Task: estimate the optB86b-vdW on r2SCAN geometries result for Pt at the N position (PtN) in TaN (tantalum nitride) (space group P-62m) (chemical-potential range limited by precipitation of the pure elements or by vacancies forming spontaneously, without other compounds as competing phases) (remark: not checked against measurements; may not be converged with the cell's size).
Answer: Pt impurity formation energy in the Ta-rich limit, referenced to bulk Pt 5.03 eV and Pt impurity formation energy in the N-rich limit, referenced to bulk Pt 7.71 eV